Simulation summary

Formula & Space group & Case & Functional & Remark & Result \\
\hline
MoCr4 & I4/m & (101) surface, 10.6 Å film & PBEsol & - & density of states within about 0.2 eV of the Fermi level 0.988 states/eV per atom \\
Sc6Sn2O & P-3m1 & (0001) surface, 10.2 Å film & r²SCAN & - & density of states within about 0.2 eV of the Fermi level 1.202 states/eV per atom \\
SnGa₈ & I4/mmm & (101) face, film 8.0 angstroms in thickness & rVV10 & doubtful & density of states within about 0.2 eV of the Fermi level 0.447 states/eV per atom \\
CoRh₂Se₆ & C2/m & - & PBEsol & - & density of states within about 0.2 eV of the Fermi level 0.292 states/eV per atom \\
InPd₂Np₂ & P4/mbm & (100) face, film 3.8 angstroms in thickness & PBEsol & not the ground state; doubtful & density of states within about 0.2 eV of the Fermi level 3.372 states/eV per atom \\
AgMg₃Ca₂ & P6₃/mmc & (101̄0) face, film 5.3 angstroms in thickness & r2SCAN+D4 & doubtful & density of states within about 0.2 eV of the Fermi level 0.630 states/eV per atom \\
SnTiSe₂Te₂ & P2/m & two-dimensional structure, 2-layer & HSE03+SOC & doubtful: the k-mesh, or the interpolation on it, may be too coarse & density of states within about 0.2 eV of the Fermi level 0.216 states/eV per atom \\
Mo₂VC₂ & R3̄m & (112̄0) face, film 8.9 angstroms in thickness & LDA & - & density of states within about 0.2 eV of the Fermi level 0.688 states/eV per atom \\
Cr₂YbSi₂ & I4/mmm & - & PBEsol+SOC & 4f moments left out & density of states within about 0.2 eV of the Fermi level 0.903 states/eV per atom; largest spin moment on one atom 0.212 μB; largest orbital moment on one atom, in size 0.006 μB \\
Mo₄W₅ & - & (100)-cut slab, about 9 Å thick, with cobalt in place of the outermost tungsten & BLYP & - & density of states within about 0.2 eV of the Fermi level 0.979 states/eV per atom \\
Ni₄ZrP₂ & P4₂/mnm & (001) face, film 7.1 angstroms in thickness & PBEsol & - & density of states within about 0.2 eV of the Fermi level 0.766 states/eV per atom \\
MgRuNiAl & F-43m & - & MVS & - & density of states within about 0.2 eV of the Fermi level 0.387 states/eV per atom; mean Fermi velocity 5.844 10⁵ m/s \\
Hf2ZrNi & P4/mmm & - & mBEEF & - & density of states within about 0.2 eV of the Fermi level 0.871 states/eV per atom; mean Fermi velocity 3.107 10⁵ m/s \\
InAgAuPd & I4̄m2 & (100) face, film 10.4 angstroms in thickness & rVV10 & doubtful & density of states within about 0.2 eV of the Fermi level 0.386 states/eV per atom \\
MnO₂ & - & (001)-cut slab, about 10 Å thick, with sulfur in place of the outermost oxygen & PBEsol & - & density of states within about 0.2 eV of the Fermi level 0.214 states/eV per atom; spin polarisation near the Fermi level 20.08 %; largest spin moment on one atom 2.596 μB \\
MoWTa₄ & P4/mmm & (110) face, film 9.1 angstroms in thickness & r²SCAN & - & density of states within about 0.2 eV of the Fermi level 0.834 states/eV per atom \\
PtRh₂Ru & I4̄m2 & (100) face, film 9.5 angstroms in thickness & HSE06 & doubtful & density of states within about 0.2 eV of the Fermi level 0.985 states/eV per atom \\
Pt₈Co & I4/mmm & (110) face, film 5.8 angstroms in thickness & r²SCAN & - & density of states within about 0.2 eV of the Fermi level 1.217 states/eV per atom; spin polarisation near the Fermi level -1.63 %; largest spin moment on one atom 2.331 μB \\
Sn₂InNi₂ & - & (100)-cut slab, film thickness ca. 9 Å, Miller indices {100} in the underlying tetragonal lattice, Si substitution at the outermost Sn positions & r²SCAN & - & density of states within about 0.2 eV of the Fermi level 0.501 states/eV per atom \\
Zn₂Mg₃Sr₄ & C2/m & - & r²SCAN & - & density of states within about 0.2 eV of the Fermi level 0.757 states/eV per atom \\
Nb₂TaC₂ & R3̄m & (112̄0) face, film 7.8 angstroms in thickness & PBEsol & - & density of states within about 0.2 eV of the Fermi level 0.637 states/eV per atom \\
AlYSi₂ & P3̄m1 & (101̄1) face, film 10.1 angstroms in thickness & HSE06 & - & density of states within about 0.2 eV of the Fermi level 0.375 states/eV per atom \\
VCrFe & P4/nmm & - & TM & - & density of states within about 0.2 eV of the Fermi level 0.595 states/eV per atom; spin polarisation near the Fermi level -2.90 %; largest spin moment on one atom 1.865 μB \\
Au3Ag2Zn2 & C2/m & (001) surface, 12.6 Å film & r2SCAN+D3(BJ)-ATM+SOC & doubtful & density of states within about 0.2 eV of the Fermi level 0.292 states/eV per atom \\
Al₃NiY₃Ge₂ & P6̄2m & - & r2SCAN+rVV10 & - & density of states within about 0.2 eV of the Fermi level 0.469 states/eV per atom \\
AlZn₂Au₂ & - & (010)-cut slab, ≈14-Å-thick layer with the outermost Au substituted by Ni, indices in the ordered crystal's lattice basis & PBEsol & doubtful: the cells may differ in a second way, such as a distortion that only some of them made, so their differences needn't come from the stated change & density of states within about 0.2 eV of the Fermi level 0.349 states/eV per atom \\
Nb₅Ta₂ & R3̄m & (0001) face, film 13.3 angstroms in thickness & PBEsol & - & density of states within about 0.2 eV of the Fermi level 1.213 states/eV per atom \\
Pd6Ge2As & P-62m & (10-10) surface, 5.9 Å film & HSE03 & - & density of states within about 0.2 eV of the Fermi level 0.360 states/eV per atom \\
PdLaGe₂Si & - & (100)-cut slab, ≈11-Å-thick layer with the outermost La substituted by Y, indices in the ordered crystal's lattice basis & PBEsol & - & density of states within about 0.2 eV of the Fermi level 0.339 states/eV per atom \\
Zn₂Ag₃La & P6₃/mmc & (101̄0) face, film 3.9 angstroms in thickness & HSE06 & - & density of states within about 0.2 eV of the Fermi level 0.533 states/eV per atom \\
Ca4Mg & P-421c & (001) surface, 15.4 Å film & r²SCAN & doubtful & density of states within about 0.2 eV of the Fermi level 1.084 states/eV per atom \\
In₃Ru & - & (100)-cut slab, ~7 Å thick & LDA & - & density of states within about 0.2 eV of the Fermi level 0.540 states/eV per atom \\